Simulation summary

compound  space group  case  functional  remark  result
monoclinic ZrO2(-111), hydroxylated (4.5 bridging OH per nm²)  -  MoO2Br2 adsorbed, surface cell area 1.33 nm²  optB88-vdW//r2SCAN+rVV10  not checked against measurements; includes a rearrangement of the surface; the adsorbed molecule has a nearly broken bond  molecular adsorption energy (negative if bound) -2.36 eV
α-cristobalite SiO2(101) surface with 4.9 single silanol groups per nm²  -  C atom (in C4H11N2, which has no bond to the surface; bonded to 2 N and C) of reacted N,N'-dimethylacetamidine (turned into C4H11N2 (with H from the slab, with no bond to the surface)), adsorption density 0.61 nm⁻²  r2SCAN ΔSCF on r2SCAN+rVV10 geometries  not checked against measurements; other products may be lower  initial-state part of the C 1s shift (relative to C bonded to 2 N and C in gaseous HMe-amd) 2.52 eV
isolated slab with 2 metal-atom layers built from bulk P21/c HfO2 in the (001) orientation  -  2 × (O → 2 F) per face per cell, cell area 26 Å²  r2SCAN+rVV10  not checked against measurements  avg. cation Bader charge, cation layer no. 1 from surface, avg. of both faces 2.75 e
polar orthorhombic (Pca21) Hf0.5Zr0.5O2 with Y on 3.12% of the cation sites, Gd on 3.12% of the cation sites and compensating vacancies on 1.56% of the O sites  -  stress-free, one quasi-random Hf15Zr15YGdO63 cell  GGA-PBEsol  not checked against measurements; 4f levels left out  calculated band gap (counting any defect levels) 3.4 eV
gas-phase reaction Mo(NtBu)2(Me-amd)2 + NH3 → Mo(NtBu)2(NH2)(Me-amd) + HMe-amd  -  Me-amd: N,N'-dimethylacetamidinato  transition-state theory on ωB97M(2)//ωB97M-V  not checked against measurements; the saddle lies below the separated products; the barrier from the reactants' complex may be much higher  common logarithm of the pseudo-unimolecular rate constant in s⁻¹ at 200 °C with the co-reactant at 100 Pa -2.0; common logarithm of the pseudo-unimolecular rate constant in s⁻¹ at 300 °C with the co-reactant at 100 Pa -1.5; common logarithm of the pseudo-unimolecular rate constant in s⁻¹ at 400 °C with the co-reactant at 100 Pa -1.0
substitutional Hf on the Rh site 3.3 Å below the Si-terminated (011) surface of MnP-type RhSi  -  lattice parameters b < a < c  r2SCAN+rVV10 on rescaled rev-vdW-DF2 geometries  the same calculation in rev-vdW-DF2 missed its lab check on pure metals  reaction energy ΔE for host + Hf(s) → Hf-substituted host + Rh(s) 1.22 eV
otherwise H-covered Si(001)-2×1  -  reaction Si2H5* + H* → SiH2* + SiH4(g) (elimination from an adsorbed fragment; the group's SiH3 leaves with the other site's H, and its Si atom bonds to that site) at the two atoms of one dimer (Si-Si2H5 and Si-H), 2.36 nm² cell  transition-state theory on RPBE//r2SCAN+rVV10  not checked against measurements  log10 of k in 1/s for the activated step at a temperature of 400 °C -4.6; log10 of k in 1/s for the activated step at a temperature of 600 °C -0.3; log10 of k in 1/s for the activated step at a temperature of 800 °C 2.4; log10 of k in 1/s for the activated step at a temperature of 1000 °C 4.3
one adsorbed titanium atom on the (0001) surface of Ti  -  -  transition-state theory on r2SCAN+rVV10 with PBEsol's prefactor  this method missed its lab check on barriers  adatom hop rate per path along the easy diffusion direction at 25 °C 4.5e+07 s⁻¹; adatom hop rate per path along the easy diffusion direction at 100 °C 3.5e+08 s⁻¹; adatom hop rate per path along the easy diffusion direction at 250 °C 3.6e+09 s⁻¹; adatom hop rate per path along the easy diffusion direction at 400 °C 1.3e+10 s⁻¹
electron-attachment-induced cleavage of vapor-phase AlHBr2 into neutral AlHBr and the atomic bromine anion  -  -  ωB97M-V//ωB97X-D3(BJ)  not checked against measurements  thermochemical threshold at 0 K 1.07 eV
reaction Pt(MeCp)(CH3)2* → Pt(CH3)2* + (MeCp)* on Si-terminated PtSi(011) (axes b < a < c)  -  -  rev-vdW-DF2  this method puts whole depositions too far uphill; a pose with a barely broken bond is lower  ΔE_rxn (species adsorbed separately) -0.61 eV
beta-N4Si3  P63/m, #176  phosphorus–oxygen complex (P_Si–O_N), charge -1, spin 1/2, on the N site with 3 Si at a mean 1.73 Å, about C1 symmetry, nucleus: O with 2 Si at 1.63 Å, part of the defect, 3.57 Å from the atom with the most spin  PBEsol on HSE06 geometries  this charge is never the stable one  isotropic part of the ¹⁷O hyperfine tensor -0.92 MHz; axial component of the ¹⁷O hyperfine tensor, (A∥ − A_iso)/2 -0.20 MHz; ¹⁷O quadrupolar coupling constant CQ -5.38 MHz; N↑ − N↓ in the atom's Voronoi cell 0.001 electrons
gaseous SiCl2  -  name: silicon dichloride  ωB97M-V//ωB97X-D3(BJ)  -  contribution of chlorine 3p atomic orbitals to the molecular orbital that loses an electron on vertical ionization 39 %; contribution of silicon 3s atomic orbitals to the molecular orbital that loses an electron on vertical ionization 36 %; contribution of silicon 3p atomic orbitals to the molecular orbital that loses an electron on vertical ionization 22 %; RMS radius of the orbital vacated by vertical ionization 1.8 Å
nitrogen-on-oxygen substitutional defect in amorphous indium-gallium-zinc oxide (In:Ga:Zn molar ratio of 10:1:1)  -  O site originally coordinated by four In atoms at 2.09, 2.15, 2.26 and 2.42 Å  r²SCAN  a learned potential made the glass; not checked against measurements, and a related check on crystals missed; the RPA puts such levels lower in energy; one site in one model; includes a lasting rearrangement of the glass  (+/−) defect level below the bottom of the conduction band 0.39 eV
hexagonal BN  -  oxygen-on-nitrogen substitution (O_N), at the measured lattice, charge +1, atom: B with 2 N at 1.41 Å and 1 O at 1.49 Å, 1.5 Å from the defect  r²SCAN  -  net Bader charge on B in the ground state 2.25 e; defect-induced change in the Bader charge on boron 0.03 e
bare TiN(100)  -  reaction Ru(tmm)(CO)3 → Ru(tmm)(CO)2* + CO* (Ru(tmm)(CO)3 = tricarbonyl(trimethylenemethane)ruthenium) at a full inhibitor layer of hexafluoroacetylacetone (enol) (bound by Hhfac → C5HO2F6* + ½ H2; 2.8 per nm²), less one molecule per cell,, 1.78 nm² cell  r2SCAN+rVV10  its electronic state is in doubt; the inhibitors move aside, over an unknown barrier  d(Ru–C) of the reacting pair at the TS 2.44 Å; d(C–Ti) of the reacting pair at the TS 3.51 Å
SiGe (F-43m) with Sb on 3.7% of the Ge sites (8.7×10²⁰ cm⁻³)  -  ordered alloy, periodic array of neutral dopants, at the undoped r2SCAN lattice, no spin-orbit coupling  HSE06 on r2SCAN geometries  not checked against measurements  no. of mobile electrons per dopant atom 1; calculated band gap of the pristine host 1.100 eV
a-In–Ga–Zn–O with cation ratio In:Ga:Zn = 2:1:1  -  Ga atom (bonded to 4 O; 3.39 Å from the defect) at an O vacancy (charge 0; the missing O was bonded to 2 In and 1 Ga; nearest metals In at 1.6 Å, In at 1.8 Å, In at 2.7 Å, Ga at 2.8 Å and Ga at 3.4 Å)  r²SCAN  not checked against measurements; a learned potential made the glass; with the core hole its sign may differ  initial-state chemical shift of the Ga 1s binding energy from its mean in the defect-free film 0.19 eV; initial-state gallium 1s core-electron binding energy minus that of the same atom without the defect 0.06 eV
gaseous Al(CF3)Cl⁺  -  singlet, rearranged, cation of: chloro(trifluoromethyl)aluminium  ωB97X-D3(BJ)  -  zero point energy (ZPE) 0.414 eV; lowest harmonic frequency 23 cm^-1; highest vibrational frequency in the harmonic approximation 1461 cm^-1
dissociative ionization of gaseous Re(OH) to Re + OH⁺ + 2 e⁻ by electron impact  -  -  PBE0-D3(BJ)//ωB97X-D3(BJ)  not checked against measurements; includes a large, rough spin-orbit shift  thermochemical threshold at 0 K 16.55 eV
pristine Mo(110)  -  Mo atom (bonded to 5 Cl, and to 2 Mo of the surface) of intact adsorbed MoCl5, adsorption density 0.89 nm⁻²  r2SCAN+rVV10  may be in another magnetic state; at best metastable, as a reacted form is lower  minimum Mo–Cl bond length 2.39 Å; length of the longest molybdenum–chlorine bond 2.59 Å; shortest bond length Mo-Mo (to the surface) 2.58 Å; longest bond length Mo-Mo (to the surface) 2.59 Å; Δz above the uppermost heavy atom of the adsorbate-free surface 2.2 Å
two-atom system of uncharged Ag and Ir in free space  -  lowest-energy state found, with respect to the isolated atoms  scalar-relativistic LDA  not checked against measurements; lacks spin-orbit coupling, which matters here  interaction energy ΔE_int at 1.8 Å 4.211 eV; interaction energy ΔE_int at 2 Å -0.414 eV; interaction energy ΔE_int at 2.2 Å -2.263 eV; interaction energy ΔE_int at 2.4 Å -2.754 eV
aqueous cleavage of the Si-C bond of Si(OH)3-C≡CH (a cluster model of a low-k film, as made or after a plasma) by F⁻  -  1 M etchant, 3 more waters treated explicitly, associative channel  DLPNO-CCSD(T)/CBS//B3LYP-D4 plus ωB97M-V/SMD solvation  this method missed its lab check; the change with temperature is unreliable; B3LYP-D4 and ωB97M-V disagree, so the saddle may be misplaced  per-bond log10 TST rate (rate in s⁻¹) for 1 M etchant at T = 80 °C 3.2
RhH(PF3)2···SiH3SiH2Cl product complex formed by gas-phase ligand exchange between RhCl(PF3)2 and Si2H6  -  singlet state  ωB97X-D3(BJ)  -  Mayer bond order of the shorter additional Rh-H bond between the two reactants 0.42; Rh–H bond length for the longer additional bond between the two reactants 1.76 Å; Rh–H Mayer bond order (longer extra bond linking the reactants) 0.38; Hirshfeld charge of the first reactant fragment 0.01 e
gas-phase dissociative electron attachment e⁻ + AlMe2(NMe2) → AlMe(NMe2) + CH3⁻  -  -  ωB97M-V//ωB97X-D3(BJ)  not checked against measurements  thermochemical threshold at 0 K 3.65 eV